DFT results

Within ωB97M(2)//PBE0-D3(BJ), the gas-phase reaction cyclo[C(CHCH2)CHCHCHCHCH] → cyclo[C(CHCH)CHCHCHCHCH] + H (remark: not checked against measurements) is found to have a ΔH_r(T = 298 K) of 466.5 kJ mol⁻¹.
Within r²SCAN-D4//ωB97X-D3(BJ), the exchange reaction TaCl5(g) + Si2H6(g) → TaHCl4(g) + SiH3SiH2Cl(g) (remark: not checked against measurements) is found to have a ΔH_r(T = 298 K) of 42.5 kJ mol⁻¹.
Within ωB97M-V//ωB97X-D3(BJ), the gas-phase protolysis Ni(CH2CHCH2)Cp + HCOOH → Ni(HCOO)Cp + CH3CHCH2 (remark: this method missed its lab check on transition metals' reaction enthalpies) is found to have a ΔH_r(T = 298 K) of -53.5 kJ mol⁻¹, a ΔG_r at 1 bar and 100 °C of -69.0 kJ mol⁻¹, a ΔG_r at 1 bar and 200 °C of -72.7 kJ mol⁻¹, a ΔG_r at 1 bar and 300 °C of -76.3 kJ mol⁻¹ and a ΔG_r at 1 bar and 400 °C of -79.8 kJ mol⁻¹.
the gas-phase reaction V(OiPr)4 + NH3 → V(NH2)(OiPr)3 + iPrOH was studied in r²SCAN-D4//PBE0-D3(BJ) (remark: not checked against measurements), where its 298 K reaction enthalpy equals 56.5 kJ mol⁻¹.
Within PBE0-D3(BJ), the gas-phase reaction MoCp(CO)2(NO) → MoCp(CO)2 + NO (remark: not checked against measurements; a ground state's spin is unsure) is found to have a ΔH_r(T = 298 K) of 338.1 kJ mol⁻¹ and a molar reaction entropy at 298 K, 1 bar of 173 J/(mol K).
the gas-phase reaction SiH2(NHtBu)2 + H2O → SiH2(NHtBu)(OH) + tBuNH2 was studied in CCSD(T)//PBE0-D3(BJ) (remark: not checked against measurements), where its 298 K reaction enthalpy equals -41.1 kJ mol⁻¹.
Within ωB97M-V//PBE0-D3(BJ), the gas-phase reaction Ta(vinyl)Cl4 → TaHCl4 + C2H2 (remark: not checked against measurements) is found to have a 298 K reaction enthalpy of 169.7 kJ mol⁻¹, a reaction Gibbs free energy at 298 K and 1 bar of 129 kJ mol⁻¹, a reaction Gibbs free energy at 500 K and 1 bar of 100 kJ mol⁻¹ and a reaction Gibbs free energy at 700 K and 1 bar of 71 kJ mol⁻¹.
the gas-phase reaction Te(OiPr)2 → Te(OH)(OiPr) + propene was studied in CCSD(T)//PBE0-D3(BJ) (remark: not checked against measurements), where its 298 K reaction enthalpy equals 69.7 kJ mol⁻¹.
Within PBE0-D3(BJ), the gas-phase reaction Al(CH3CH(CH2)CH3)2(dmap) → Al(CH3CH(CH2)CH3)2 + dmap (dmap: 1-dimethylamino-2-propoxide) (remark: not checked against measurements) is found to have a ΔH_r(T = 298 K) of 541.5 kJ mol⁻¹ and a molar reaction entropy at 298 K, 1 bar of 234 J/(mol K).
the gas-phase reaction Hf(NMe2)3(NEtMe) → HfH(NMe2)3 + MeN=CHMe was studied in ωB97M(2)//PBE0-D3(BJ) (remark: not checked against measurements), where its 298 K reaction enthalpy equals 175.3 kJ mol⁻¹.
the gas-phase reaction AlMe2(OEt) → AlHMe2 + MeCHO was studied in CCSD(T)//PBE0-D3(BJ) (remark: not checked against measurements), where its 298 K reaction enthalpy equals 204.3 kJ mol⁻¹.
the gas-phase reaction Pb(OEt)4 → Pb(OH)(OEt)3 + C2H4 was studied in CCSD(T)//PBE0-D3(BJ) (remark: not checked against measurements), where its 298 K reaction enthalpy equals 56.4 kJ mol⁻¹.
the gas-phase oxidative addition RhH(CO)3 + SiH4 → RhH2(SiH3)(CO)3 was studied in ωB97M-V//ωB97X-D3(BJ) (remark: this method missed its lab check on transition metals' reaction enthalpies), where its ΔH_r(T = 298 K) equals -59.0 kJ mol⁻¹, its ΔG_r at 1 bar and 100 °C equals -5.1 kJ mol⁻¹, its ΔG_r at 1 bar and 200 °C equals 9.8 kJ mol⁻¹, its ΔG_r at 1 bar and 300 °C equals 24.5 kJ mol⁻¹ and its ΔG_r at 1 bar and 400 °C equals 39.1 kJ mol⁻¹.
Within ωB97M(2)//PBE0-D3(BJ), the gas-phase reaction CH3CH2CCH → CH2CCH + CH3 is found to have a ΔH_r(T = 298 K) of 337.4 kJ mol⁻¹.
Within PW6B95-D3(BJ)//ωB97X-D3(BJ), the gas-phase reaction MoO2Br2 + SiH(OSiH3)3 → Mo(OSi(OSiH3)3)(OH)Br2 (second reactant: a molecular model of a hydride; surface modeled: silica) (remark: not checked against measurements; the new group bends back onto the metal, which a surface may not allow) is found to have a ΔH_r(T = 298 K) of -140.7 kJ mol⁻¹.
Within CCSD(T)//PBE0-D3(BJ), the gas-phase reaction Al(C2H5)2(dmap) → AlH(C2H5)(dmap) + C2H4 (dmap: 1-dimethylamino-2-propoxide) (remark: the same calculation in ωB97M-V missed its lab check) is found to have a ΔH_r(T = 298 K) of 113.9 kJ mol⁻¹.
the gas-phase reaction SiH3Cl + H2O → SiH2Cl(OH) + H2 was studied in ωB97M-V//PBE0-D3(BJ), where its 298 K reaction enthalpy equals -89.8 kJ mol⁻¹, its reaction Gibbs free energy at 298 K and 1 bar equals -86 kJ mol⁻¹, its reaction Gibbs free energy at 500 K and 1 bar equals -83 kJ mol⁻¹ and its reaction Gibbs free energy at 700 K and 1 bar equals -83 kJ mol⁻¹.
the exchange reaction RhCl(PF3)2(g) + AlH(CH3)2(g) → RhH(PF3)2(g) + Al(CH3)2Cl(g) was studied in PW6B95-D3(BJ)//ωB97X-D3(BJ) (remark: not checked against measurements), where its ΔH_r(T = 298 K) equals -76.3 kJ mol⁻¹.
Within rev-vdW-DF2//PBE0-D3(BJ), the gas-phase reaction CH2CHI → CH2CH + I is found to have a ΔH_r(T = 298 K) of 271.6 kJ mol⁻¹.
Within PBE0-D3(BJ)//ωB97X-D3(BJ), the gas-phase abstraction Ru(C2H5)Cp(CO)2 + NH2 → Ru(C2H4)Cp(CO)2 + NH3 (remark: the same calculation in ωB97M-V missed its lab check on transition metals' reaction enthalpies) is found to have a ΔH_r(T = 298 K) of -67.2 kJ mol⁻¹.
the gas-phase reaction AlMe2(nBu) → AlHMe2 + C4H8 (C4H8: 1-butene) was studied in ωB97M(2)//PBE0-D3(BJ) (remark: not checked against measurements), where its 298 K reaction enthalpy equals 116.2 kJ mol⁻¹.
Within ωB97M-V//PBE0-D3(BJ), the gas-phase reaction cyclo[C(CH2CH3)(SiCl3)CHCHCHCH] → EtCp + SiCl3 (remark: not checked against measurements) is found to have a ΔH_r(T = 298 K) of 304.3 kJ mol⁻¹.
the exchange reaction B(CH3)3(g) + BH3(g) → BH(CH3)2(g) + BH2CH3(g) was studied in PBE0-D3(BJ)//ωB97X-D3(BJ) (remark: not checked against measurements), where its ΔH_r(T = 298 K) equals -5.7 kJ mol⁻¹.
Within r²SCAN-D4//ωB97X-D3(BJ), the gas-phase protolysis Ni(CH2CHCH2)Cp + N2H4 → Ni(NH2NH)Cp + CH3CHCH2 (remark: the same calculation in ωB97M-V missed its lab check on transition metals' reaction enthalpies) is found to have a ΔH_r(T = 298 K) of 36.5 kJ mol⁻¹.